First-principles data

[DD-r²SCANH] Sr2MgP2 (space group Cmc21): calculated energy gap = 2.39 eV
[DFT (r2SCAN)] ZnAlSiN3 (space group P21): effective mass of electrons = 0.34 m₀